First-principles data

B2 PdCu [Pm-3m], +3% biaxial strain in the (110) plane, other dimensions held by DFT-PBEsol → mean nearest-neighbour distance 2.591 angstrom, shortest center-to-vertex distance in the Cu coordination polyhedron 2.591 angstrom, longest Cu bond length in the first coordination shell 2.642 angstrom
zinc-blende AlP [F-43m, cubic] by HSE06@PBE → calculated band gap 2.31 eV; vs experiment: band gap = 2.45 eV (300 K, indirect)